Calculated properties

We ran r²SCAN on V4SiC2S (space group P-6m2) and found that its mean Bader basin volume (V) is 8.5 Å³, its mean Bader basin volume (Si) is 17.4 Å³, its mean Bader basin volume (C) is 10.9 Å³ and its mean Bader basin volume (S) is 16.4 Å³.

When monoclinic Cs3IrNaO4 (space group C2/c, No. 15) is calculated with r²SCAN, the mean Bader basin volume (Cs) is 35.6 Å³, the mean Bader basin volume (Na) is 9.1 Å³, the mean Bader basin volume (Ir) is 21.6 Å³ and the mean Bader basin volume (O) is 16.8 Å³.

When hexagonal MoTe2 (space group P-6m2, No. 187) is calculated with r2SCAN+rVV10, the mean Bader basin volume (Mo) is 16.1 Å³ and the mean Bader basin volume (Te) is 31.0 Å³.

We ran r²SCAN on Sr4Pd2Ag5 (space group P2/m) and found that its mean Bader basin volume (Sr) is 20.1 Å³, its mean Bader basin volume (Pd) is 27.5 Å³ and its mean Bader basin volume (Ag) is 29.8 Å³.

We ran r²SCAN on MnNi5Rh2 (space group Pbam) and found that its mean Bader basin volume (Mn) is 10.0 Å³, its mean Bader basin volume (Ni) is 10.9 Å³ and its mean Bader basin volume (Rh) is 15.1 Å³.

When Rb2EuMgBi2 (space group P-4m2) is calculated with r2SCAN+rVV10, the mean Bader basin volume (Rb) is 33.9 Å³, the mean Bader basin volume (Eu) is 24.3 Å³, the mean Bader basin volume (Mg) is 11.8 Å³ and the mean Bader basin volume (Bi) is 67.2 Å³.

We ran r²SCAN on monoclinic Ag2HfS3 (space group C2/m, No. 12) and found that its mean Bader basin volume (Ag) is 18.7 Å³, its mean Bader basin volume (Hf) is 12.3 Å³ and its mean Bader basin volume (S) is 23.3 Å³.

We ran r²SCAN on tetragonal Au5SrY4 (space group P4/mmm, No. 123) and found that its mean Bader basin volume (Sr) is 19.7 Å³, its mean Bader basin volume (Y) is 15.6 Å³ and its mean Bader basin volume (Au) is 31.4 Å³.

When Ca3Pd7Bi4 (space group C2/m) is calculated with r²SCAN, the mean Bader basin volume (Ca) is 14.3 Å³, the mean Bader basin volume (Pd) is 21.9 Å³ and the mean Bader basin volume (Bi) is 27.2 Å³.

We ran r²SCAN on cubic F2Hg3S2 (space group I2_13, No. 199) and found that its mean Bader basin volume (Hg) is 21.1 Å³, its mean Bader basin volume (S) is 22.5 Å³ and its mean Bader basin volume (F) is 14.4 Å³.

We ran r²SCAN on tetragonal Ge4MnRh3Sr2 (space group P-4m2, No. 115) and found that its mean Bader basin volume (Sr) is 17.6 Å³, its mean Bader basin volume (Mn) is 14.4 Å³, its mean Bader basin volume (Rh) is 21.7 Å³ and its mean Bader basin volume (Ge) is 19.1 Å³.

We ran r²SCAN on trigonal Pt4Rh7Ru (space group P-3m1, No. 164) and found that its mean Bader basin volume (Ru) is 13.4 Å³, its mean Bader basin volume (Rh) is 13.7 Å³ and its mean Bader basin volume (Pt) is 15.4 Å³.

We ran r²SCAN on orthorhombic Ir5Rh4 (space group Immm, No. 71) and found that its mean Bader basin volume (Rh) is 13.4 Å³ and its mean Bader basin volume (Ir) is 14.5 Å³.

We ran r²SCAN on monoclinic AgMg4Pt (space group C2/m, No. 12) and found that its mean Bader basin volume (Mg) is 7.2 Å³, its mean Bader basin volume (Pt) is 42.8 Å³ and its mean Bader basin volume (Ag) is 37.9 Å³.

When monoclinic Np2PuS6Tl3 (space group C2/m, No. 12) is calculated with r2SCAN+rVV10, the mean Bader basin volume (Tl) is 30.3 Å³, the mean Bader basin volume (Np) is 20.9 Å³, the mean Bader basin volume (Pu) is 20.7 Å³ and the mean Bader basin volume (S) is 28.4 Å³.

We ran r2SCAN+U on triclinic MgO4V2 (space group P1, No. 1) and found that its mean Bader basin volume (Mg) is 5.1 Å³, its mean Bader basin volume (V) is 8.0 Å³ and its mean Bader basin volume (O) is 13.4 Å³.